First-principles data

formula & symmetry & method & computed electronic band gap [eV] & experiment \\
\hline
trigonal HgO & P3$_2$21 & PBEsol+D3(BJ)-ATM & 1.28 & HgO (Pnma): band gap = 2.19 eV (photoconductivity) \\